crystal & space group & case & functional & result & experiment \\
\hline
CaZrO$_3$ (calcium zirconate) & P3m1, #156 & under biaxial strain of -1% in the (0001) plane & LDA & lowest zone-center optical phonon frequency (negative if imaginary) 173.0 cm⁻¹; average high-frequency dielectric constant 4.660; direction-averaged n(0) 2.159; birefringence (n$_e$ − n$_o$) -0.065 & unstrained CaZrO3 (orthorhombic perovskite, Pnma): refractive index = 2.06 (at 589 nm, greatest principal value) \\
Ga3PAs2 & Cm & -1% uniaxial strain along [010] & GFN1-xTB (tight binding) & lowest zone-center optical phonon frequency (negative if imaginary) 54.17 cm⁻¹ & - \\